Calculated properties

1. ThCr2Si2-type BaPd2As2 (I4/mmm), (103) surface: r2SCAN specific surface energy 0.50 J/m²
2. BaSrCu2S3 (P2_12_12_1): r2SCAN net spin moment 0.00 μ_B/atom
3. Hf2B (C2/m): r2SCAN average volume per atom 16.5 Å³/atom
4. Au2AlP3S12 (P-42m): DD-RSH-CAM with spin-orbit coupling computed smallest vertical gap relative to the band gap E_g, both from DD-RSH-CAM 0.56 eV
5. (001) Pd14InTe surface (P4/mmm): r2SCAN specific surface energy 1.46 J/m²
6. CaBe4CN2 (R-3m): the RPA on formation and cohesion (on r²SCAN's orbitals) formation energy E_f at the RPA level -0.85 eV per atom, atomisation energy per atom within the random phase approximation (RPA) 4.72 eV per atom
7. Y5Pt2Bi (Amm2): r2SCAN ρ 7.73 g/cc, signed distance to the hull of all other phases (positive above) 212 meV atom⁻¹, cohesive energy per atom 5.10 eV per atom, DOS(E_F) 0.48 per eV per atom
8. Sn3SbAs (P3m1): r²SCAN+rVV10 average volume per atom 27.3 Å³/atom
9. HfFeSi3 (P6_3/mmc): r2SCAN (remark: the magnetic order is undecided) net spin moment 0.09 μ_B/atom
10. Nb2MoTe4 (P-1): r²SCAN+rVV10 heat of formation -0.36 eV per atom
11. LiGeSe (C2/c): r²SCAN+rVV10 net spin moment 0.00 μ_B/atom
12. Mg2Ga2O5 (Imma), no spin: r2SCAN heat of formation -2.48 eV per atom
13. InMoO3 (R3c), start: HSE06: spin-polarised G0W0 from HSE06 HSE06+G0W0 offset of the lowest empty d level above the conduction band minimum 1.86 eV
14. BaIr2Al2 (I4/mmm): r2SCAN elastic shear modulus 37 GPa, Young's modulus of elasticity 99 GPa
15. PbNi6O8 (Fm-3m): r²SCAN+U net spin moment 0.00 μ_B/atom
16. Mn2VS4 (Cm): r²SCAN+rVV10 average volume per atom 17.2 Å³/atom
17. CoTi2WN5 (P-1): r2SCAN largest local moment 1.94 Bohr magnetons, saturation magnetic polarisation J_s 0.00 T, min(E_non-FM) − E_FM -30 meV per magnetic atom
18. RuCd3Sn (R-3m): r²SCAN+rVV10 net spin moment 0.00 μ_B/atom
19. Sc2GaVN2 (P6_3/mmc): r2SCAN heat of formation -1.36 eV per atom
20. (112) SrGdMnCrO6 surface (P2_1): r²SCAN+U (remark: may be polar) specific surface energy 1.45 J/m²
21. K3Hg(NO2)4(NO3) (Pnma): r²SCAN+rVV10 net spin moment 0.00 μ_B/atom
22. TiIn (P4/mmm): PBEsol net spin moment 0.00 μ_B/atom
23. BaRu2O7 (Ama2): r2SCAN ρ 5.67 g/cc, signed distance to the hull of all other phases (positive above) 189 meV atom⁻¹, cohesive energy per atom 4.77 eV per atom
24. InGaS (P31m): r²SCAN+rVV10 heat of formation -0.33 eV per atom